First-principles data

| Formula | System | Method | Remark | Inter-sample standard deviation of the defect formation energy at its most stable site, charge +1 [eV] | std. dev. over samples of E$_{form}$ at the lowest-energy site (charge -1, hydride sites only at charge -1) [eV] |
|---|---|---|---|---|---|
| interstitial H in non-crystalline Sn-Zn oxide of metal ratio Sn:Zn = 1:2 | Fermi level at the conduction band minimum, against ½H2 | HSE06 (relaxed in HSE06) | a learned potential made the glass; not checked against measurements | 0.11 | 0.21 |